Calculated properties

Crystal & Case & Method & Highest Hirshfeld spin population on one carbonyl ligand & Hirshfeld spin population on the trimethylamine ligand \\
\hline
gaseous Mo(CO)5(NMe3)⁺ & doublet, cation of: pentacarbonyl(trimethylamine)molybdenum & ωB97X-D3(BJ) & 0.11 & 0.03 \\